Q: What does r2SCAN+rVV10 shifted to the HSE06 gap give for Dy2GeBr2 (space group P-3m1)?
A: The n(0) is 3.43, the high-frequency relative permittivity is 11.8, the index of refraction at 589 nm is 2.47, the long-wavelength birefringence is 1.070, the birefringence at 589 nm is 0.799 and the lowest photon energy with direct absorption coefficient α_dir ≥ 1 μm⁻¹ is 0.87 eV.